Computed values

Within r2SCAN, CrGa8Mo [#221] is found to have a bulk modulus B of 94 GPa.
GaNaSn7 [#215] was studied in r²SCAN+rVV10, where its bulk modulus B equals 44 GPa.
Within r²SCAN+rVV10, trigonal Te [P3121] is found to have a bulk modulus B of 25 GPa. In the lab, it shows a bulk modulus of 23 GPa (298 K).
Cu2Mn [#139] was studied in r2SCAN, where its bulk modulus B equals 136 GPa.
Within r2SCAN, B6Co2FeMo6 [#71] is found to have a bulk modulus B of 308 GPa.
Al2Mo4O9 [#12] was studied in r²SCAN+U, where its bulk modulus B equals 170 GPa.
Within r²SCAN+rVV10, S3Sn4Te [#221] is found to have a bulk modulus B of 55 GPa.
NiCO3·5H2O [P-1] was studied in r²SCAN+rVV10, where its bulk modulus B equals 43 GPa.